- one Nb atom in Ir(111) (substitutional site, top surface layer): rev-vdW-DF2 height of Nb above the clean surface's top atoms 0.09 Å, displacement of Nb from the lattice site 0.09 Å, distance from Nb to the nearest Ir 2.72 Å, Bader charge of Nb 1.42 e, largest displacement of a host atom 0.05 Å
- amorphous In-Ga-O with In:Ga = 2:1, O atom (bonded to 3 In and 1 Ga; 3.76 Å from the defect) at an O vacancy (charge +2; the missing O was bonded to 1 In and 2 Ga; nearest metals Ga at 2.1 Å, In at 2.4 Å, Ga at 2.6 Å, In at 3.3 Å and In at 3.3 Å): r²SCAN (remark: not checked against measurements; a learned potential made the glass; without the cell's charged background, about 0.2 eV higher per unit of positive charge; with the core hole its sign may differ) initial-state O 1s binding-energy shift (relative to its element's mean in the defect-free film) 0.50 eV, initial-state O 1s binding-energy shift (relative to the same atom without the defect) 0.01 eV
- reaction Ti(CH3CH(CH3)O)4(g) + 3/2 [AlH(CH3)2]2(g) → Al3Ti(s) + 4 CH3C(CH3)O(g) + 3/4 C2H4(g) + 2 H2(g) + 9/2 CH4(g): ωB97M-V with measured sublimation enthalpies and rev-vdW-DF2's formation energy of the solid (remark: this method missed its lab check) reaction enthalpy at 298 K 3.70 eV
- Zr in P6₃/mmc, N interstitial defect, lowest-energy site, N coordinated by 6 Zr, relative to gas-phase N₂: r2SCAN+rVV10 on rescaled r2SCAN geometries (remark: the same calculation in r2SCAN missed its lab check on heats of solution) solution energy (without zero-point energy) -4.29 eV, solution energy (with zero-point energy from r2SCAN) -4.28 eV
- bare Rh(111), C atom (bonded to H and 2 C) of intact adsorbed MgCp2, coverage 1.01 per nm²: PBEsol ΔSCF on r2SCAN+rVV10 geometries (remark: its lab check passed, but had no case like this; partly dissociated, with a bond stretched by over 18%; at best metastable, as a reacted form is lower) core-level C 1s binding energy (from the Fermi level, calibrated to one measured line) 284.02 eV
- a-WO₃ with 4.1 OH/nm² (W native oxide model), RuO4 adsorbed, in-plane cell area 1.46 nm²: rev-vdW-DF2//r2SCAN+rVV10 (remark: not checked against measurements; one patch of a glass that a learned potential made) molecular adsorption energy (negative if bound) -0.49 eV
- dissociative electron ionisation of isolated BBr₃(CO) (products: BBr₃, CO⁺, 2 e⁻): CCSD(T)//ωB97X-D3(BJ) (remark: not checked against measurements) thermochemical threshold energy at 0 K 13.99 eV
- decomposition of surface-bound CHCHCHCHCCHC to surface-bound CHCCHCHCCHC and hydrogen adatom on Ru(101̄1): rev-vdW-DF2 (remark: close to its periodic image, so may depend on the cell's size) C-H distance in the transition state (breaking bond) 1.55 Å, magnitude of the transition state's imaginary frequency (rigid slab) 772 cm-1, net Bader charge on the adsorbate in the transition state -1.41 e, zero-point correction to the forward barrier -0.14 eV
- dissociative attachment process e + CHFBrI → H + CFBrI⁻ in the gas phase: CCSD(T)//ωB97X-D3(BJ) (remark: not checked against measurements) thermochemical threshold energy at 0 K 1.60 eV
- TiN(111), with a full layer of O in the places of the next N, and H on one O in three, inhibitor layer of bis(dimethylamino)dimethylsilane (bound by SiMe2(NMe2)2 + H* → SiC4H12N* + C2H7N), 1.62 nm² cell: optB88-vdW//r2SCAN+rVV10 (remark: r2SCAN+rVV10 missed its lab check on layers' densities and losses; sensitive to the site; some protons have moved; this layer may not form) reaction energy per added molecule (from 0 to 0.6 per nm²) -2.06 eV, reaction energy per added molecule (from 0.6 to 1.2 per nm²) -1.25 eV, reaction energy per added molecule (from 1.2 to 1.8 per nm²) -0.76 eV, reaction energy per added molecule (from 1.8 to 2.5 per nm²) -0.64 eV
- gaseous InF3(SMe2), name: (dimethyl sulfide)trifluoroindium: PBE0-D3(BJ)//ωB97X-D3(BJ) (remark: not checked against measurements) vertical ionization energy 10.74 eV, adiabatic ionization energy (the cation is in loosely held pieces) 9.28 eV, vertical electron affinity 0.27 eV, adiabatic electron affinity 1.38 eV, anion vertical detachment energy 2.77 eV
- the gas-phase dissociative electron attachment e⁻ + HOCO → CO + OH⁻, parent molecule: hydroxyformyl radical: r2SCAN-D4//ωB97X-D3(BJ) (remark: not checked against measurements) thermochemical threshold energy at 0 K -0.19 eV